DFT results

hexagonal Li7Mg intermetallic (space group P-6m2), Ag_Mg defect, substituted fraction x = 1/6 | DFT-PBEsol | N(E) within ~0.4 eV of EF: 0.448 states/eV per atom